compound; space group; system; functional; remark; result
monolayer boron phosphide on a polar monolayer of α-In2Se3-type Ga2S3; -; 2×2 on √3×√3 cells, rotated by 30°, the polar layer strained to fit, as the polar layer's dipole switches from away from boron phosphide to toward it; HSE06 on r2SCAN+rVV10 geometries; not checked against measurements; "change in the valence band offset (boron phosphide's edge minus the polar layer's) -1.451 eV; change in the mean electrostatic potential at boron phosphide's atoms relative to the polar layer's 1.457 V"
gaseous B(NH2)(NHtBu)2; -; name: aminobis(tert-butylamino)borane; binary-encounter-Bethe (BEB) theory on G0W0 levels//ωB97X-D3(BJ); not checked against measurements; "total electron-impact ionization cross section at 70 eV 33.6 Å²; total electron-impact ionization cross section at 100 eV 32.7 Å²; total electron-impact ionization cross section at 200 eV 25.8 Å²; total electron-impact ionization cross section at 500 eV 15.1 Å²; total electron-impact ionization cross section at 1000 eV 9.12 Å²"
4H-silicon carbide; -; P–Mg defect pair (PC–MgSi), 4H polytype, charge +2, spin 3/2, on the quasi-cubic site of C and the quasi-cubic site of Si, about C3v symmetry, nucleus: P with 3 Si at 2.17 Å and 1 Mg at 2.39 Å, part of the defect, 3.18 Å from the atom with the most spin; HSE06; -; "net spin on the atom (in its Voronoi cell) 0.215 electrons; net s spin on the atom (in its PAW sphere) 0.021 electrons; net p spin on the atom (in its PAW sphere) 0.133 electrons; net d spin on the atom (in its PAW sphere) 0.004 electrons"
Al(CH3)3Cl* + NiCl* → Al(CH3)2Cl* + Ni(CH3)Cl* on Ni(111); -; -; harmonic transition-state theory on r2SCAN+rVV10//rev-vdW-DF2; "the same calculation in rev-vdW-DF2 missed its lab check on barriers; a bond is so stretched that an adsorbate may be little more than its pieces; a pose with a barely broken bond is lower; the path may rise further; the path may not begin at the reactant's pose; only an estimate, as no saddle converged"; log10 of the backward rate constant in s⁻¹ (300 °C, per site at unit coverages) 8.6
amorphous indium gallium zinc oxide with an atomic ratio of In:Ga:Zn = 1:3:6; -; "H atom (neighbours Ga at 1.58 Å (which has 3 O), Zn at 2.02 Å (3 O), Zn at 2.15 Å (4 O); nearest O at 2.37 and 2.72 Å) at an O vacancy holding one H (charge -1; as H on metal; the missing O was bonded to 1 Ga and 3 Zn; nearest metals Ga at 1.8 Å, Zn at 2.0 Å, Zn at 2.0 Å, Zn at 2.6 Å and In at 3.3 Å)"; LAK on r2SCAN geometries; "such values missed their lab check, which had only other elements; a learned potential made the glass; it may ionize in a larger cell; metals trap two of the electrons, and in HSE06 such forms are almost never as stable as charge +1"; "quadrupole coupling C_Q of ²H 0.076 MHz; field-gradient asymmetry η 0.27"
boron nitride (BN); F-43m, no. 216; C interstitial defect (C_i), defect charge -1, spin magnetic moment 1 μB; r2SCAN + T-matrix; "not checked against measurements; the defect's scattering is probably a little low; a charged defect's resonance can depend on the cell's size; leaves out scattering by the defect's spin or reorientation"; lowest resonant phonon-scattering frequency (sharp or broad, from the scattering phase shifts) 8.2 THz
zirconium carbide (ZrC); Fm-3m, no. 225; Zr-site Ni (NiZr), Δμi ≤ 0 and vacancy E_f ≥ 0 as the only bounds on the rich limits, no limits from other compounds; r2SCAN; not checked against measurements; "solution energy (Zr-rich, Ni from bulk Ni) 5.23 eV; solution energy (C-rich, Ni from bulk Ni) 4.09 eV"
amorphous In-Zn oxide (In:Zn = 5:1); -; "O atom (bonded to 3 In and 1 Zn; 3.93 Å from the defect) at interstitial H (charge -1; as a hydroxyl; nearest metals Zn at 2.4 Å, In at 2.6 Å, In at 2.6 Å, In at 2.7 Å and In at 2.9 Å)"; r2SCAN; "not checked against measurements; a learned potential made the glass; metals trap two of the electrons, and in HSE06 such forms are almost never as stable as charge +1; includes a lasting rearrangement of the glass; without the cell's charged background, about 0.2 eV higher per unit of positive charge; with the core hole its sign may differ"; "initial-state O 1s binding-energy shift (relative to its element's mean in the defect-free film) 0.24 eV; initial-state O 1s binding-energy shift (relative to the same atom without the defect) -0.06 eV"
2H-WSe2; P63/mmc; O on Se's site next to a vacancy of W, 2H polytype, at the measured lattice, charge -1, Cs symmetry, local vibrational mode: the 2nd highest of 4, an asymmetric W-O-W stretch; r2SCAN; the ground state's spin is unsure; "harmonic wavenumber 466 cm-1; harmonic wavenumber (¹⁸O in place of ¹⁶O at the defect's O) 441 cm-1"
hexagonal La2O3; P-3m1; Fe on La's site, net spin 4 μB at charge -1 and 3 μB at charge -2; r2SCAN; "it has rearranged away from the named sites; a real capture probably passes through an excited state; one vibration describes it poorly; from an extrapolated curve; such barriers missed their lab check, and real ones can be far lower"; "classical capture barrier from the configuration-coordinate curves (electron capture at charge -1) 0.17 eV; Marcus capture barrier (electron capture at charge -1) 0.10 eV"
amorphous InGaZnO4; -; reaction Zn-O + H2 → Zn-H + H-O of one molecule with one Zn-O bond, at one 2.05 Å bond picked as typical, with the attacked Zn bonded to 5 O, and the leaving O to 2 In and 2 Zn at angles of 94°, 101° and 118° to the bond; PBE0-D3(BJ) on r2SCAN+rVV10 geometries; "barely checked against measurements; a learned potential made the glass; probably about 0.2 eV too low, to judge by coupled cluster on molecules; the search is unsure in glasses with a metal; reducing the cations instead may be far more favourable"; "transition-state energy (relative to the free gas and the empty glass) 1.58 eV; activation barrier (from the molecule's lowest state beside the bond) 0.39 eV"
clean InP(110) surface; -; "N atom (in C2H6N; bonded to 2 C, and to P of the surface) of reacted Sn(NMe2)4 (split into C6H18N3Sn (on In) and C2H6N (on P)), adsorption density 0.68 nm⁻²"; r2SCAN ΔSCF on r2SCAN+rVV10 geometries; "its lab check passed, but had no case like this; other products may be lower"; core-level N 1s binding energy (from the vacuum level of the adsorbate-free surface, calibrated to one measured line) 403.78 eV
gas-phase ligand exchange between WOF4 and GeH4 to form WH(O)F3 and GeH3F; -; -; transition-state theory with Eckart tunneling on CCSD(T)//ωB97X-D3(BJ); "not checked against measurements; its basis overbinds saddles with such heavy atoms, so the barrier is probably too low"; "log10 of the rate constant in cm³ molecule⁻¹ s⁻¹ (100 °C, high-pressure limit) -28.4; log10 of the rate constant in cm³ molecule⁻¹ s⁻¹ (200 °C, high-pressure limit) -25.2; log10 of the rate constant in cm³ molecule⁻¹ s⁻¹ (300 °C, high-pressure limit) -23.1; log10 of the rate constant in cm³ molecule⁻¹ s⁻¹ (400 °C, high-pressure limit) -21.5"
M-phase (P21/c) HfO2 (-111) film with 6 layers of metal ions and vacuum on both sides; -; with 2 H2O taken up on each face, doped with 1 Si for Hf per 44 Å² cell, dopants in the outermost cation layer; r2SCAN+rVV10; "not checked against measurements; includes a lasting rearrangement of the host; sensitive to the arrangement of H; the k-mesh can miss a band edge"; "ionisation energy (face near the dopants) 7.39 eV; ionisation energy (far face) 6.51 eV; electron affinity (face near the dopants) 2.76 eV; electron affinity (far face) 1.89 eV; calculated band gap (counting any surface states) 4.63 eV"
freestanding (001)-oriented antipolar Pbca Hf0.5Zr0.5O2 thin film with a thickness of 6 cation layers; -; indexed on a 10.0 × 5.2 × 5.1 Å cell, Hf and Zr in alternate planes, bare, doped with 1 La for Hf and 1 interstitial H per 53 Å² cell, dopants in the second cation layer; r2SCAN+rVV10; "not checked against measurements; the k-mesh can miss a band edge"; "ionisation energy (face near the dopants) 7.03 eV; ionisation energy (far face) 7.08 eV; electron affinity (face near the dopants) 3.05 eV; electron affinity (far face) 3.10 eV; calculated band gap (counting any surface states) 3.98 eV"
gaseous MgCp2(NH3); -; name: amminebis(cyclopentadienyl)magnesium; ωB97X-D3(BJ); -; "Hirshfeld charge on the Mg atom 0.48 e; least positive Hirshfeld charge on one cyclopentadienyl ligand -0.34 e; most positive Hirshfeld charge on one cyclopentadienyl ligand -0.33 e; Hirshfeld charge on the ammine ligand 0.20 e"